Computed values

## GeSe2 (amorphous), reaction Ge-Se + H2 → Ge-H + H-Se of one molecule with one Ge-Se bond, molecular precursor state at one 89° Ge–Se–Ge bridge selected for a low transition state, bond to be broken 2.53 Å, 3 Se on the attacked Ge, 2 Ge on the leaving Se
r2SCAN+rVV10 results
remark: a learned potential made the glass
separation between the Ge under attack and the departing Se: 2.55 Å
distance between the attacked Ge and the attacking H of the molecule: 3.81 Å
distance of the transferred hydrogen from the incoming molecule's attacking hydrogen: 0.75 Å
d(Se_leaving–H_transferred): 2.75 Å